Fe2AsCl (space group P4mm), sheet, 2 layers by PBE+D3(BJ) -> DOS near E_F (about ±0.2 eV) 0.449 states/eV per atom, spin polarization ratio near the Fermi energy 40.10 %, largest on-site spin moment 2.338 μB
Zr2Ag (space group I4/mmm) by PBE -> DOS near E_F (about ±0.2 eV) 0.635 states/eV per atom, Fermi-surface average of v_F 4.226 10⁵ m/s
PdNiSi2 (space group Pmc2_1) by AM05 -> DOS near E_F (about ±0.2 eV) 0.259 states/eV per atom
4H hexagonal Ag(0001) surface, film thickness 12.1 Å by PBEsol -> DOS near E_F (about ±0.2 eV) 0.291 states/eV per atom
Ni2GeSi(1 0 0) surface (space group Pmn2_1), film thickness 5.1 Å by PBEsol -> DOS near E_F (about ±0.2 eV) 0.486 states/eV per atom
NiCu2(0 1 0) surface (space group Immm), film thickness 14.1 Å by r²SCAN -> DOS near E_F (about ±0.2 eV) 0.687 states/eV per atom
CuSnO2 (space group P4mm), freestanding sheet, 2-layer slab by LDA+U (remark: doubtful) -> DOS near E_F (about ±0.2 eV) 0.309 states/eV per atom
TiCo(1 1 0) surface (space group Pm-3m), film thickness 4.2 Å by PBEsol (remark: doubtful) -> DOS near E_F (about ±0.2 eV) 0.899 states/eV per atom
HfTiSi4 (space group F222) by PBE -> DOS near E_F (about ±0.2 eV) 0.335 states/eV per atom
Ru, (001) film, about 9 Å thick, with Ir for the outermost Ru by PBE -> DOS near E_F (about ±0.2 eV) 1.329 states/eV per atom
hexagonal NiSe(10-10) surface (space group P6_3/mmc), film thickness 15.8 Å by r2SCAN+rVV10 -> DOS near E_F (about ±0.2 eV) 0.633 states/eV per atom
InBi(1 0 0) surface (space group P4/nmm), film thickness 12.4 Å by PBE (remark: doubtful) -> DOS near E_F (about ±0.2 eV) 0.568 states/eV per atom
Co(0 0 1) surface (space group Fm-3m), film thickness 8.7 Å by revPBE -> DOS near E_F (about ±0.2 eV) 1.095 states/eV per atom, spin polarization ratio near the Fermi energy -74.44 %, largest on-site spin moment 1.895 μB
WMoN2(11-20) surface (space group P3m1), film thickness 8.7 Å by PBEsol -> DOS near E_F (about ±0.2 eV) 0.560 states/eV per atom
Sn (space group Fm-3m), (111) surface, 16.4 Å film by PBE -> DOS near E_F (about ±0.2 eV) 0.580 states/eV per atom
Cu2Sb-type MnAlGe (space group P4/nmm), (100) surface, 3.8 Å film by PBEsol -> DOS near E_F (about ±0.2 eV) 0.821 states/eV per atom, spin polarization ratio near the Fermi energy -32.65 %, largest on-site spin moment 2.760 μB